First-principles data

- TaPd₆Al (space group P6₃/mmc, #194): r2SCAN crystal density 11.86 g/cc, E_hull (compound itself excluded from the hull) 17 meV atom⁻¹, cohesive energy per atom 5.09 eV/atom, DOS at EF 0.16 per eV per atom
- RbBa₂Sr₂Ca₂H₅S₄(110) (space group I4/mmm, #139): r2SCAN specific surface energy 0.4 J/m2
- AgMgBeAlTe₄ (space group P3m1, #156): r2SCAN+rVV10 heat of formation -0.4 eV/atom
- ThScCu₄ (space group F4̄3m, #216): r2SCAN crystal density 8.99 g/cc, E_hull (compound itself excluded from the hull) 99 meV atom⁻¹, cohesive energy per atom 4.37 eV/atom, DOS at EF 0.97 per eV per atom
- Cs6ZnAs2Se (space group R-3m): r2SCAN+rVV10 heat of formation -0.8 eV/atom
- TiVO₃(112̄3) (space group R3c, #161): r2SCAN+U specific surface energy 1.6 J/m2
- RuSbAs (space group Pmn2₁, #31): r2SCAN+rVV10 magnetic moment per atom 0.0 Bohr magnetons per atom
- lutetium oxyfluoride (space group P4/nmm, #129): r2SCAN heat of formation -4.1 eV/atom
- Cu3As (space group I-43d): r2SCAN magnetic moment per atom 0.0 Bohr magnetons per atom
- Al₆SnO₁₁ (space group C2/m, #12): r2SCAN shear elastic modulus 89 GPa, E-modulus 228 GPa
- Ga₁₅Sn₈IrO₄₀ (space group Pm, #6): r2SCANh average volume per atom 12 Å³ per atom
- Na2Ba2O3 (space group P63/mmc): r2SCAN+rVV10 computed minimum direct energy gap 3.58 eV
- LiNi₈Ga₃O₁₆ (space group P4̄m2, #115): r2SCAN heat of formation -1.4 eV/atom
- Rb₃LiMg₄Te₄Br₄ (space group P4̄3m, #215): r2SCAN+rVV10 computed electronic band gap 3.4 eV
- ordered Ba₀.₂₅Ca₁.₇₅N (space group P2₁/m, #11): LDA crystal density 2.92 g/cc, E_hull (compound itself excluded from the hull) 45 meV atom⁻¹, DOS at EF 0.16 per eV per atom
- orthorhombic silver(I) chromate: r2SCAN magnetic moment per atom 0.0 Bohr magnetons per atom